Relaxed structures from a DFT study of a neutral P atom on Si's site in clean Si(001)-2×1, strained by +1.5% in its plane

They can include metastable forms, forms that only their symmetry keeps from distorting, and reference structures, such as a clean host or a free molecule. Many lattices were held, and may come from another functional. Learned potentials proposed many of the starting structures, and made any amorphous part.

A slab (32 H, 1 P and 223 Si atoms, net moment 1 μB), relaxed in r2SCAN+rVV10 with the first 64 atoms held:
256
Lattice="15.6054 0 0 0 15.6054 0 0 0 30" pbc="T T F"
H 1.144 1.951 6
H 2.758 1.951 6
H 5.045 1.951 6
H 6.659 1.951 6
H 8.946 1.951 6
H 10.56 1.951 6
H 12.848 1.951 6
H 14.462 1.951 6
H 1.144 5.852 6
H 2.758 5.852 6
H 5.045 5.852 6
H 6.659 5.852 6
H 8.946 5.852 6
H 10.56 5.852 6
H 12.848 5.852 6
H 14.462 5.852 6
H 1.144 9.753 6
H 2.758 9.753 6
H 5.045 9.753 6
H 6.659 9.753 6
H 8.946 9.753 6
H 10.56 9.753 6
H 12.848 9.753 6
H 14.462 9.753 6
H 1.144 13.655 6
H 2.758 13.655 6
H 5.045 13.655 6
H 6.659 13.655 6
H 8.946 13.655 6
H 10.56 13.655 6
H 12.848 13.655 6
H 14.462 13.655 6
Si 0 1.951 6.955
Si 3.901 1.951 6.955
Si 7.803 1.951 6.955
Si 11.704 1.951 6.955
Si 0 5.852 6.955
Si 3.901 5.852 6.955
Si 7.803 5.852 6.955
Si 11.704 5.852 6.955
Si 0 9.753 6.955
Si 3.901 9.753 6.955
Si 7.803 9.753 6.955
Si 11.704 9.753 6.955
Si 0 13.655 6.955
Si 3.901 13.655 6.955
Si 7.803 13.655 6.955
Si 11.704 13.655 6.955
Si 0 0 8.3
Si 3.901 0 8.3
Si 7.803 0 8.3
Si 11.704 0 8.3
Si 0 3.901 8.3
Si 3.901 3.901 8.3
Si 7.803 3.901 8.3
Si 11.704 3.901 8.3
Si 0 7.803 8.3
Si 3.901 7.803 8.3
Si 7.803 7.803 8.3
Si 11.704 7.803 8.3
Si 0 11.704 8.3
Si 3.901 11.704 8.3
Si 7.803 11.704 8.3
Si 11.704 11.704 8.3
Si 1.952 0.002 9.641
Si 5.852 -0.001 9.646
Si 9.754 0 9.638
Si 13.653 0.002 9.649
Si 1.951 3.901 9.639
Si 5.852 3.9 9.645
Si 9.753 3.901 9.637
Si 13.654 3.902 9.647
Si 1.951 7.803 9.639
Si 5.852 7.804 9.645
Si 9.754 7.803 9.637
Si 13.654 7.803 9.647
Si 1.952 11.702 9.641
Si 5.852 11.705 9.646
Si 9.753 11.705 9.638
Si 13.653 11.702 9.649
Si 1.953 1.955 10.983
Si 5.852 1.951 10.993
Si 9.754 1.951 10.977
Si 13.652 1.954 10.998
Si 1.95 5.852 10.978
Si 5.851 5.852 10.99
Si 9.754 5.852 10.975
Si 13.654 5.852 10.994
Si 1.954 9.749 10.984
Si 5.851 9.753 10.993
Si 9.754 9.753 10.977
Si 13.652 9.75 10.998
Si 1.95 13.655 10.977
Si 5.852 13.655 10.994
Si 9.754 13.655 10.977
Si 13.655 13.655 10.994
Si 7.812 1.944 12.324
Si 0.009 1.951 12.331
Si 3.898 1.956 12.336
Si 11.688 1.955 12.336
Si 0.008 5.852 12.329
Si 3.894 5.852 12.328
Si 7.812 5.852 12.322
Si 11.692 5.852 12.328
Si 3.899 9.749 12.337
Si 0.009 9.752 12.331
Si 7.812 9.759 12.324
Si 11.689 9.751 12.336
Si 0.009 13.655 12.329
Si 3.892 13.655 12.328
Si 7.813 13.655 12.326
Si 11.695 13.655 12.328
Si 0.009 0 13.673
Si 3.882 0 13.672
Si 11.687 0 13.672
Si 0.016 3.903 13.672
Si 3.895 3.913 13.683
Si 7.82 3.899 13.66
Si 11.692 3.912 13.682
Si 0.008 7.801 13.673
Si 3.887 7.792 13.682
Si 7.813 7.804 13.662
Si 11.685 7.794 13.68
Si 0.017 11.704 13.671
Si 3.891 11.705 13.674
Si 7.821 11.706 13.671
Si 11.696 11.706 13.674
Si 7.812 15.603 13.673
Si 1.945 -0.001 15.044
Si 13.648 -0.001 14.987
Si 1.953 3.9 15.046
Si 5.875 3.892 14.994
Si 9.74 3.891 15.049
Si 13.66 3.901 14.991
Si 1.945 7.805 15.046
Si 5.865 7.811 14.994
Si 9.733 7.815 15.049
Si 13.648 7.805 14.99
Si 1.954 11.706 15.044
Si 5.859 11.71 14.983
Si 9.758 11.71 15.043
Si 13.661 11.706 14.987
Si 5.845 15.6 14.984
Si 9.749 15.6 15.043
Si 5.846 1.943 16.32
Si 13.655 1.949 16.319
Si 5.863 5.851 16.327
Si 13.644 5.853 16.316
Si 5.845 9.762 16.318
Si 13.655 9.756 16.32
Si 5.85 13.655 16.321
Si 13.654 13.655 16.319
Si 1.948 1.949 16.398
Si 9.759 1.943 16.401
Si 1.953 5.853 16.393
Si 9.745 5.853 16.399
Si 1.947 9.756 16.398
Si 9.759 9.762 16.401
Si 1.949 13.655 16.399
Si 9.755 13.655 16.403
Si 3.939 1.95 17.702
Si 11.75 1.949 17.705
Si 15.562 1.949 17.703
Si 7.761 1.955 17.687
Si 3.946 5.85 17.718
P 7.761 5.854 17.698
Si 11.739 5.852 17.723
Si 15.56 5.855 17.704
Si 7.76 9.747 17.685
Si 3.939 9.758 17.701
Si 11.749 9.758 17.705
Si 15.562 9.754 17.703
Si 3.941 13.653 17.701
Si 7.76 13.656 17.699
Si 11.747 13.654 17.703
Si 15.562 13.657 17.701
Si 3.981 -0.001 19.041
Si 15.57 0 19.046
Si 3.927 3.897 19.048
Si 7.735 3.912 19.042
Si 15.523 3.903 19.039
Si 3.974 7.807 19.04
Si 7.775 7.793 19.043
Si 11.788 7.809 19.047
Si 15.569 7.804 19.045
Si 3.933 11.706 19.048
Si 7.723 11.699 19.046
Si 11.738 11.707 19.05
Si 15.523 11.707 19.04
Si 11.783 15.604 19.046
Si 7.769 0.005 19.052
Si 11.746 3.896 19.051
Si 1.981 0 20.26
Si 9.782 -0.001 20.266
Si 1.912 3.904 20.266
Si 9.734 3.921 20.266
Si 1.977 7.801 20.263
Si 9.788 7.783 20.264
Si 1.916 11.704 20.261
Si 9.722 11.706 20.264
Si 5.877 0.002 20.503
Si 13.682 0.001 20.506
Si 5.816 3.924 20.499
Si 13.634 3.905 20.51
Si 5.87 7.784 20.498
Si 13.686 7.803 20.511
Si 5.823 11.705 20.503
Si 13.629 11.706 20.506
Si 1.947 1.95 21.567
Si 9.736 1.953 21.562
Si 1.946 5.853 21.576
Si 9.75 5.852 21.595
Si 1.946 9.753 21.566
Si 9.734 9.751 21.56
Si 1.952 13.655 21.569
Si 9.749 13.654 21.576
Si 5.862 1.958 21.882
Si 13.655 1.953 21.891
Si 5.85 5.855 21.906
Si 13.654 5.854 21.899
Si 5.859 9.75 21.883
Si 13.65 9.756 21.892
Si 5.854 13.657 21.892
Si 13.655 13.656 21.894
Si 3.782 1.865 23.087
Si 11.576 1.869 23.084
Si 0.121 2.049 23.101
Si 7.924 2.055 23.099
Si 0.119 5.754 23.109
Si 7.919 5.754 23.115
Si 3.773 5.958 23.106
Si 11.586 5.954 23.113
Si 3.779 9.65 23.087
Si 11.568 9.654 23.083
Si 0.119 9.848 23.099
Si 7.921 9.843 23.098
Si 0.125 13.556 23.1
Si 7.921 13.559 23.102
Si 3.783 13.759 23.096
Si 11.582 13.754 23.099
Si 1.001 0.001 23.819
Si 8.791 0.003 23.811
Si 2.904 3.908 23.824
Si 10.702 3.91 23.817
Si 0.997 7.803 23.826
Si 8.796 7.8 23.825
Si 2.916 11.706 23.812
Si 10.702 11.707 23.805
Si 3.23 0.011 24.496
Si 11.017 0.014 24.48
Si 0.679 3.899 24.51
Si 8.478 3.899 24.515
Si 3.224 7.811 24.511
Si 11.023 7.812 24.506
Si 0.691 11.7 24.496
Si 8.481 11.7 24.494

A slab (32 H, 1 P and 223 Si atoms, net moment 1 μB), relaxed in r2SCAN+rVV10 with the first 64 atoms held:
256
Lattice="15.6054 0 0 0 15.6054 0 0 0 30" pbc="T T F"
H 1.144 1.951 6
H 2.758 1.951 6
H 5.045 1.951 6
H 6.659 1.951 6
H 8.946 1.951 6
H 10.56 1.951 6
H 12.848 1.951 6
H 14.462 1.951 6
H 1.144 5.852 6
H 2.758 5.852 6
H 5.045 5.852 6
H 6.659 5.852 6
H 8.946 5.852 6
H 10.56 5.852 6
H 12.848 5.852 6
H 14.462 5.852 6
H 1.144 9.753 6
H 2.758 9.753 6
H 5.045 9.753 6
H 6.659 9.753 6
H 8.946 9.753 6
H 10.56 9.753 6
H 12.848 9.753 6
H 14.462 9.753 6
H 1.144 13.655 6
H 2.758 13.655 6
H 5.045 13.655 6
H 6.659 13.655 6
H 8.946 13.655 6
H 10.56 13.655 6
H 12.848 13.655 6
H 14.462 13.655 6
Si 0 1.951 6.955
Si 3.901 1.951 6.955
Si 7.803 1.951 6.955
Si 11.704 1.951 6.955
Si 0 5.852 6.955
Si 3.901 5.852 6.955
Si 7.803 5.852 6.955
Si 11.704 5.852 6.955
Si 0 9.753 6.955
Si 3.901 9.753 6.955
Si 7.803 9.753 6.955
Si 11.704 9.753 6.955
Si 0 13.655 6.955
Si 3.901 13.655 6.955
Si 7.803 13.655 6.955
Si 11.704 13.655 6.955
Si 0 0 8.3
Si 3.901 0 8.3
Si 7.803 0 8.3
Si 11.704 0 8.3
Si 0 3.901 8.3
Si 3.901 3.901 8.3
Si 7.803 3.901 8.3
Si 11.704 3.901 8.3
Si 0 7.803 8.3
Si 3.901 7.803 8.3
Si 7.803 7.803 8.3
Si 11.704 7.803 8.3
Si 0 11.704 8.3
Si 3.901 11.704 8.3
Si 7.803 11.704 8.3
Si 11.704 11.704 8.3
Si 1.951 0 9.637
Si 5.853 0 9.645
Si 9.753 0 9.637
Si 13.655 -0.001 9.647
Si 1.95 3.899 9.638
Si 9.747 3.902 9.644
Si 13.655 3.898 9.646
Si 1.951 7.803 9.638
Si 5.852 7.802 9.641
Si 9.754 7.802 9.631
Si 13.655 7.802 9.647
Si 1.95 11.707 9.638
Si 9.746 11.703 9.644
Si 13.655 11.706 9.647
Si 5.858 3.901 9.653
Si 5.859 11.704 9.652
Si 1.95 1.949 10.977
Si 5.851 1.95 10.995
Si 9.756 1.95 10.98
Si 13.657 1.949 10.994
Si 1.946 5.851 10.973
Si 5.84 5.866 10.998
Si 9.765 5.866 10.983
Si 13.66 5.85 10.989
Si 5.841 9.739 10.998
Si 9.765 9.738 10.983
Si 1.946 9.754 10.973
Si 13.66 9.754 10.989
Si 1.95 13.656 10.977
Si 5.851 13.655 10.995
Si 9.756 13.655 10.98
Si 13.657 13.655 10.994
Si 0.01 1.947 12.329
Si 3.89 1.948 12.328
Si 11.698 1.947 12.328
Si 7.813 1.955 12.323
Si 0.01 5.848 12.33
Si 3.883 5.844 12.329
Si 11.704 5.843 12.329
Si 7.811 5.857 12.332
Si 7.812 9.745 12.332
Si 0.01 9.754 12.33
Si 3.883 9.761 12.329
Si 11.705 9.76 12.329
Si 7.813 13.649 12.323
Si 0.011 13.655 12.329
Si 3.89 13.657 12.328
Si 11.698 13.657 12.329
Si 3.883 0 13.673
Si 7.813 -0.001 13.677
Si 11.689 -0.001 13.674
Si 0.018 3.897 13.671
Si 3.887 3.895 13.674
Si 7.82 3.903 13.691
Si 11.7 3.895 13.674
Si 0.011 7.801 13.668
Si 3.89 7.802 13.654
P 7.811 7.801 13.667
Si 11.684 7.801 13.653
Si 0.018 11.705 13.671
Si 3.887 11.709 13.674
Si 7.821 11.7 13.69
Si 11.699 11.708 13.674
Si 0.011 15.604 13.674
Si 1.946 -0.001 15.045
Si 5.846 -0.001 14.985
Si 9.751 -0.001 15.044
Si 1.952 3.897 15.047
Si 5.851 3.89 14.987
Si 9.764 3.891 15.046
Si 13.664 3.897 14.988
Si 1.953 7.801 15.048
Si 5.856 7.801 14.984
Si 9.743 7.8 15.04
Si 13.645 7.801 14.991
Si 1.953 11.705 15.046
Si 5.851 11.713 14.987
Si 9.764 11.711 15.046
Si 13.664 11.705 14.988
Si 13.651 15.604 14.988
Si 5.854 1.943 16.323
Si 13.657 1.947 16.32
Si 5.871 5.84 16.312
Si 13.656 5.849 16.316
Si 5.871 9.762 16.313
Si 13.655 9.753 16.316
Si 5.854 13.659 16.323
Si 13.657 13.654 16.319
Si 1.951 1.947 16.401
Si 9.754 1.944 16.404
Si 1.952 5.849 16.396
Si 9.736 5.84 16.394
Si 1.951 9.753 16.396
Si 9.735 9.761 16.393
Si 1.951 13.655 16.4
Si 9.754 13.658 16.404
Si 3.944 1.949 17.701
Si 7.762 1.946 17.704
Si 11.748 1.949 17.701
Si 15.564 1.948 17.702
Si 3.948 5.86 17.692
Si 7.761 5.851 17.713
Si 11.744 5.858 17.691
Si 15.564 5.854 17.701
Si 3.947 9.742 17.691
Si 7.76 9.75 17.713
Si 11.743 9.741 17.69
Si 15.564 9.749 17.7
Si 3.944 13.652 17.701
Si 7.761 13.656 17.704
Si 11.748 13.652 17.7
Si 15.565 13.655 17.702
Si 3.944 3.904 19.037
Si 7.724 3.895 19.046
Si 11.731 3.903 19.038
Si 15.528 3.901 19.038
Si 3.986 7.801 19.042
Si 11.782 7.8 19.04
Si 15.574 7.801 19.046
Si 3.943 11.697 19.037
Si 7.724 11.706 19.045
Si 11.731 11.697 19.036
Si 15.527 11.701 19.038
Si 3.984 15.603 19.042
Si 11.784 15.603 19.041
Si 15.573 15.604 19.046
Si 7.771 7.8 19.055
Si 7.771 15.603 19.05
Si 1.925 3.905 20.254
Si 9.724 3.9 20.265
Si 1.984 7.8 20.261
Si 9.787 7.799 20.268
Si 1.925 11.695 20.254
Si 9.723 11.699 20.264
Si 1.983 15.603 20.26
Si 9.787 15.602 20.264
Si 5.826 3.9 20.506
Si 13.626 3.904 20.497
Si 5.88 7.8 20.51
Si 13.682 7.799 20.502
Si 5.825 11.699 20.505
Si 13.625 11.696 20.496
Si 5.88 15.602 20.506
Si 13.682 15.602 20.502
Si 9.755 1.947 21.571
Si 1.955 1.952 21.562
Si 1.955 5.85 21.57
Si 9.754 5.848 21.575
Si 1.954 9.75 21.569
Si 9.755 9.75 21.574
Si 1.955 13.648 21.562
Si 9.755 13.65 21.571
Si 5.854 1.948 21.892
Si 13.653 1.95 21.885
Si 5.854 5.848 21.896
Si 13.654 5.849 21.89
Si 13.654 9.75 21.889
Si 5.854 9.751 21.896
Si 13.653 13.648 21.885
Si 5.854 13.65 21.892
Si 3.779 1.853 23.093
Si 11.584 1.852 23.097
Si 0.124 2.049 23.086
Si 7.927 2.046 23.098
Si 0.123 5.75 23.094
Si 7.926 5.75 23.103
Si 3.781 5.948 23.1
Si 11.585 5.947 23.1
Si 3.78 9.652 23.1
Si 11.584 9.653 23.101
Si 0.123 9.847 23.093
Si 7.927 9.847 23.102
Si 0.123 13.549 23.086
Si 7.927 13.551 23.098
Si 3.779 13.747 23.093
Si 11.584 13.747 23.096
Si 2.904 3.9 23.817
Si 10.71 3.899 23.819
Si 0.997 7.798 23.815
Si 8.8 7.798 23.822
Si 2.904 11.7 23.815
Si 10.709 11.701 23.819
Si 0.993 15.601 23.802
Si 8.799 15.601 23.815
Si 0.678 3.897 24.498
Si 8.484 3.896 24.505
Si 3.221 7.8 24.504
Si 11.026 7.8 24.503
Si 0.678 11.7 24.496
Si 8.483 11.7 24.506
Si 3.215 15.603 24.487
Si 11.025 15.602 24.497

A slab (32 H, 1 P and 223 Si atoms, net moment 1 μB), relaxed in r2SCAN+rVV10 with the first 64 atoms held:
256
Lattice="15.6054 0 0 0 15.6054 0 0 0 30" pbc="T T F"
H 1.144 1.951 6
H 2.758 1.951 6
H 5.045 1.951 6
H 6.659 1.951 6
H 8.946 1.951 6
H 10.56 1.951 6
H 12.848 1.951 6
H 14.462 1.951 6
H 1.144 5.852 6
H 2.758 5.852 6
H 5.045 5.852 6
H 6.659 5.852 6
H 8.946 5.852 6
H 10.56 5.852 6
H 12.848 5.852 6
H 14.462 5.852 6
H 1.144 9.753 6
H 2.758 9.753 6
H 5.045 9.753 6
H 6.659 9.753 6
H 8.946 9.753 6
H 10.56 9.753 6
H 12.848 9.753 6
H 14.462 9.753 6
H 1.144 13.655 6
H 2.758 13.655 6
H 5.045 13.655 6
H 6.659 13.655 6
H 8.946 13.655 6
H 10.56 13.655 6
H 12.848 13.655 6
H 14.462 13.655 6
Si 0 1.951 6.955
Si 3.901 1.951 6.955
Si 7.803 1.951 6.955
Si 11.704 1.951 6.955
Si 0 5.852 6.955
Si 3.901 5.852 6.955
Si 7.803 5.852 6.955
Si 11.704 5.852 6.955
Si 0 9.753 6.955
Si 3.901 9.753 6.955
Si 7.803 9.753 6.955
Si 11.704 9.753 6.955
Si 0 13.655 6.955
Si 3.901 13.655 6.955
Si 7.803 13.655 6.955
Si 11.704 13.655 6.955
Si 0 0 8.3
Si 3.901 0 8.3
Si 7.803 0 8.3
Si 11.704 0 8.3
Si 0 3.901 8.3
Si 3.901 3.901 8.3
Si 7.803 3.901 8.3
Si 11.704 3.901 8.3
Si 0 7.803 8.3
Si 3.901 7.803 8.3
Si 7.803 7.803 8.3
Si 11.704 7.803 8.3
Si 0 11.704 8.3
Si 3.901 11.704 8.3
Si 7.803 11.704 8.3
Si 11.704 11.704 8.3
Si 1.95 0 9.637
Si 5.853 0 9.645
Si 9.752 0 9.637
Si 13.655 -0.001 9.646
Si 1.951 3.899 9.638
Si 9.747 3.902 9.644
Si 13.655 3.898 9.646
Si 1.95 7.803 9.638
Si 5.852 7.803 9.641
Si 9.753 7.803 9.631
Si 13.655 7.802 9.647
Si 1.951 11.707 9.638
Si 9.747 11.703 9.644
Si 13.655 11.706 9.646
Si 5.858 3.901 9.652
Si 5.859 11.704 9.652
Si 1.949 1.949 10.977
Si 5.85 1.95 10.995
Si 9.756 1.95 10.979
Si 13.656 1.949 10.993
Si 1.945 5.851 10.973
Si 5.84 5.866 10.998
Si 9.764 5.867 10.983
Si 13.659 5.85 10.989
Si 5.84 9.739 10.998
Si 9.764 9.738 10.983
Si 1.946 9.754 10.973
Si 13.66 9.754 10.989
Si 1.949 13.656 10.977
Si 5.85 13.655 10.995
Si 9.756 13.655 10.98
Si 13.656 13.655 10.993
Si 0.01 1.948 12.329
Si 3.889 1.947 12.327
Si 11.697 1.947 12.328
Si 7.812 1.956 12.323
Si 0.009 5.848 12.33
Si 3.882 5.845 12.33
Si 11.704 5.844 12.329
Si 7.81 5.857 12.332
Si 7.81 9.747 12.332
Si 0.009 9.755 12.33
Si 3.882 9.76 12.329
Si 11.704 9.76 12.329
Si 7.812 13.648 12.323
Si 0.009 13.655 12.329
Si 3.889 13.657 12.327
Si 11.697 13.657 12.328
Si 0.017 -0.001 13.673
Si 3.889 -0.001 13.674
Si 7.82 -0.001 13.675
Si 11.696 -0.001 13.675
Si 0.01 3.897 13.673
Si 3.879 3.895 13.672
Si 7.812 3.903 13.693
Si 11.691 3.895 13.672
Si 0.016 7.801 13.666
Si 3.896 7.802 13.656
P 7.815 7.802 13.665
Si 11.69 7.802 13.655
Si 0.01 11.705 13.673
Si 3.879 11.709 13.672
Si 7.812 11.7 13.693
Si 11.691 11.709 13.672
Si 1.953 -0.001 15.045
Si 5.856 -0.001 14.985
Si 13.662 -0.002 14.989
Si 1.944 3.897 15.046
Si 5.838 3.891 14.988
Si 9.756 3.891 15.046
Si 13.651 3.897 14.989
Si 1.959 7.801 15.047
Si 5.866 7.802 14.986
Si 9.748 7.801 15.039
Si 13.655 7.801 14.992
Si 1.944 11.706 15.046
Si 5.839 11.712 14.988
Si 9.756 11.712 15.046
Si 13.651 11.705 14.989
Si 9.758 15.604 15.043
Si 5.852 1.943 16.323
Si 13.655 1.947 16.32
Si 5.87 5.84 16.314
Si 13.654 5.849 16.316
Si 5.87 9.763 16.314
Si 13.655 9.753 16.316
Si 5.852 13.659 16.323
Si 13.655 13.655 16.321
Si 1.95 1.947 16.401
Si 9.752 1.944 16.404
Si 1.95 5.85 16.396
Si 9.734 5.841 16.393
Si 1.95 9.753 16.395
Si 9.734 9.761 16.393
Si 1.95 13.655 16.4
Si 9.752 13.659 16.404
Si 3.942 1.947 17.702
Si 7.759 1.949 17.705
Si 11.746 1.947 17.701
Si 15.563 1.951 17.702
Si 7.759 5.848 17.714
Si 3.946 5.863 17.692
Si 11.742 5.863 17.691
Si 15.563 5.851 17.7
Si 3.946 9.739 17.691
Si 11.742 9.739 17.691
Si 7.759 9.754 17.714
Si 15.563 9.752 17.7
Si 3.942 13.655 17.702
Si 7.759 13.653 17.704
Si 11.746 13.654 17.701
Si 15.563 13.652 17.702
Si 15.525 -0.001 19.041
Si 3.988 3.904 19.032
Si 11.775 3.904 19.032
Si 15.573 3.901 19.043
Si 3.937 7.801 19.048
Si 11.732 7.801 19.047
Si 15.525 7.801 19.04
Si 3.988 11.697 19.032
Si 11.775 11.697 19.033
Si 15.572 11.701 19.043
Si 3.936 15.603 19.048
Si 7.722 15.603 19.045
Si 11.736 15.603 19.047
Si 7.768 3.895 19.053
Si 7.721 7.801 19.05
Si 7.768 11.706 19.053
Si 1.986 3.905 20.254
Si 9.784 3.899 20.266
Si 1.92 7.801 20.262
Si 9.722 7.8 20.269
Si 1.985 11.697 20.254
Si 9.784 11.699 20.266
Si 1.92 15.604 20.261
Si 9.722 15.603 20.265
Si 5.877 3.9 20.507
Si 13.678 3.905 20.496
Si 5.823 7.8 20.511
Si 13.626 7.8 20.502
Si 5.877 11.699 20.507
Si 13.678 11.696 20.496
Si 5.824 15.603 20.508
Si 13.627 15.603 20.503
Si 9.752 1.947 21.573
Si 1.956 1.953 21.564
Si 1.953 5.85 21.57
Si 9.751 5.848 21.576
Si 1.952 9.751 21.57
Si 9.751 9.751 21.577
Si 1.955 13.649 21.563
Si 9.753 13.652 21.572
Si 5.851 1.949 21.894
Si 13.65 1.952 21.884
Si 5.851 5.848 21.898
Si 13.652 5.85 21.89
Si 5.85 9.75 21.898
Si 13.651 9.75 21.89
Si 13.65 13.649 21.885
Si 5.85 13.651 21.894
Si 0.121 1.856 23.085
Si 7.924 1.851 23.101
Si 3.778 2.049 23.097
Si 11.582 2.047 23.099
Si 3.777 5.751 23.103
Si 11.582 5.753 23.101
Si 0.121 5.947 23.094
Si 7.924 5.947 23.104
Si 0.12 9.651 23.094
Si 7.923 9.651 23.105
Si 3.777 9.849 23.102
Si 11.582 9.848 23.101
Si 3.777 13.552 23.098
Si 11.581 13.553 23.099
Si 0.12 13.743 23.086
Si 7.924 13.747 23.1
Si 0.997 3.899 23.814
Si 8.799 3.898 23.821
Si 2.901 7.8 23.82
Si 10.707 7.801 23.821
Si 0.994 11.697 23.815
Si 8.799 11.699 23.821
Si 2.906 15.603 23.811
Si 10.709 15.603 23.817
Si 3.221 3.898 24.507
Si 11.026 3.899 24.503
Si 0.674 7.798 24.499
Si 8.481 7.798 24.509
Si 3.218 11.702 24.505
Si 11.025 11.702 24.504
Si 0.678 15.602 24.48
Si 8.483 15.601 24.502
